First-principles data

Calculations on a lanthanum-for-hafnium substitution complexed with a niobium-for-hafnium substitution in monoclinic HfO₂ (space group P2₁/c, monoclinic) (charge +2, spin 1, about C1 symmetry, nucleus: O with 3 Hf at 2.13 to 2.16 Å, 1 O at 2.36 Å and 1 La at 2.37 Å, 2.36 Å from the atom with the most spin) with PBEsol on HSE06 geometries yield an isotropic ¹⁷O hyperfine coupling a of -2.04 MHz, an axial ¹⁷O hyperfine coupling b (A∥ = a + 2b) of -5.65 MHz and a net spin on the atom (in its Voronoi cell) of 0.070 electrons.